Computed values

YSc$_2$N$_3$ (space group P4/nmm, no. 129) was studied in MACE-MPA-0 (machine-learned potential), where its shear modulus (Hill average) equals 145.1 GPa, its Young's modulus (Hill average) equals 343.9 GPa, its elastic constant C11 equals 383.9 GPa, its elastic constant C12 equals 72.81 GPa, its elastic constant C13 equals 92.69 GPa and its elastic constant C33 equals 352.4 GPa. Within rVV10, InGaSe$_3$ (space group P2$_1$/m, no. 11) (remark: doubtful: the gap is so narrow that the bands may be inverted) is found to have a hole mass (harmonic mean over directions) of 0.570 m_e. Within DFT-PBEsol, a neutral Ti vacancy in ZrTiPd (space group P4/mmm) (54-atom cell, from the pure elements) is found to have a formation energy of 2.58 eV. Cd substituting for Al in Sc2AlSi2 (space group P4/mbm) (1 in 6) was studied in MS-B86bl, where its density of states within about 0.4 eV of the Fermi level equals 0.337 states/eV per atom. The (010) surface plane of SnSi$_6$C (space group Cm, no. 8) (5.5 Å slab) was studied in DFT (LDA) (remark: doubtful: it includes the strain energy of another functional's geometry), where its surface energy equals 1.26 J/m². ZrSSe (space group Cm, no. 8) was studied in rev-vdW-DF2, where its calculated band gap equals 0.39 eV. Experiment gives ZrSSe (P-3m1) a band gap of 1.46 eV (single crystal, n-type, approximate). The (11$\bar{2}$0) surface plane of Rh$_3$Co$_4$ (space group R$\bar{3}$m, no. 166) (3.9 Å slab) was studied in DFT (LDA), where its net magnetic moment equals 1.35 μB per atom. Within DFT-r2SCAN, SrMgZnGa$_2$ (space group I$\bar{4}$m2, no. 119) is found to have a lattice constant a of 4.408 Å, a lattice constant c of 11.27 Å, a density of 4.807 g/cm³, a mean distance to the nearest neighbour of 2.763 Å and a shortest distance between two atoms of 2.531 Å. Within DD-r²SCANH, a neutral Cd vacancy defect (Vac$_\text{Cd}$) (site 4 of 6) in Cd$_6$Zn$_2$SSe$_7$ (space group P3m1, no. 156) (48-atom simulation cell) is found to have a calculated gap between filled and empty levels of 0.000 eV and a largest spin moment on one atom of 0.074 μB. A neutral Ge vacancy defect (Vac$_\text{Ge}$) (site 4 of 5) in Ge$_9$C (space group Cm, no. 8) (supercell of 30 atoms, under germanium-rich conditions) was studied in PET-OMat-S (machine-learned potential), where its formation energy equals 2.01 eV. Be$_2$Si$_2$SbAs$_3$ (space group C2, no. 5) was studied in DFT-HSE06, where its volume equals 20.1 Å³ per atom. Within HISS, the (101) surface plane of Mn$_3$B$_2$ (space group P4/mbm, no. 127) (3.8 Å slab) is found to have a net magnetic moment of 1.93 μB per atom. A neutral O vacancy defect (Va$_\text{O}$) (site 4 of 6) in Ta$_2$NbVO$_{10}$ (space group Amm2, no. 38) (28-atom simulation cell) was studied in DFT-PBEsol, where its net spin moment of the cell equals 2 μB and its largest spin moment on one atom equals 0.650 μB. VRu2Ga (space group Fm-3m) was studied in SOGGA, where its density of states within about 0.4 eV of the Fermi level equals 0.325 states/eV per atom. Within HISS, the (11-20) surface of Mg2SeTe (space group R-3m) (8.0 Å film) is found to have an ionization potential of 5.71 eV. ZrTa$_5$NiGe$_2$ (space group Amm2, no. 38) was studied in PET-OMat-S (machine-learned potential), where its transverse speed of sound in a polycrystal equals 2.469 km/s and its elastic Debye temperature equals 318.6 K. A neutral Zn vacancy defect (Vac$_\text{Zn}$) (site 3 of 3) in Zn$_6$S$_2$Se$_3$Te (space group P$\bar{4}$m2, no. 115) (24-atom simulation cell) was studied in EV93 (remark: doubtful: the moment doesn't fit the electron count, so bands are partly filled on this k-mesh), where its calculated widest gap near the Fermi level equals 1.695 eV and its calculated gap between filled and empty levels equals 0.000 eV. The (010) surface plane of InGa$_3$N$_3$As (space group Cm, no. 8) (7.0 Å slab) was studied in optB88-vdW, where its ionization potential equals 5.33 eV. Within DFT-r2SCAN, MgMnSe$_2$O$_8$ (space group I$\bar{4}$m2, no. 119) is found to have a calculated widest gap near the Fermi level of 1.814 eV and a calculated gap between filled and empty levels of 1.814 eV. Within r²SCAN+rVV10, the (100) surface plane of NbCoAl (space group Pnma, no. 62) (6.0 Å slab) is found to have a work function of 4.43 eV. The (111) surface of CrRh3 (space group Pm-3m) (8.6 Å film) was studied in DFT-r2SCAN, where its net magnetic moment equals 0.62 μB per atom. Within DFT-r2SCAN, Tl substituting for Al (5-fold site) in CaZn2Al2 (space group Cmme) (1 in 12) is found to have a lattice constant a of 5.914 Å, a lattice constant b of 5.928 Å, a lattice constant c of 11.15 Å, a mean distance from the doped site to its 5 nearest neighbours of 2.723 Å and a change in volume per atom of 1.709 %. titanium tritelluride (space group P2$_1$/m, no. 11) was studied in rev-vdW-DF2, where its density of states within about 0.4 eV of the Fermi level equals 0.410 states/eV per atom. A neutral Fe vacancy defect (Vac$_\text{Fe}$) in FeCo$_2$Pt (space group P4/mmm, no. 123) (32-atom simulation cell) was studied in DFT-r2SCAN, where its mean outward shift of the defect site's first shell of neighbours equals -0.030 Å and its largest shift of a host atom equals 0.088 Å.